Within r2SCAN+rVV10, an interstitial titanium atom (Ti_i) in rock-salt lead selenide is found to have a Ti–Se nearest-neighbour bond length for charge +3 of 2.52 Å and a Ti–Se nearest-neighbour bond length for charge +2 of 2.46 Å.
Within HSE06, an interstitial titanium atom (Ti_i) in paraguanajuatite (bismuth(III) selenide) (remark: this charge state isn't settled) is found to have a Ti–Se nearest-neighbour bond length for charge +4 of 2.57 Å, a Ti–Se nearest-neighbour bond length for charge +3 of 2.63 Å and a Ti–Se nearest-neighbour bond length for charge +2 of 2.72 Å.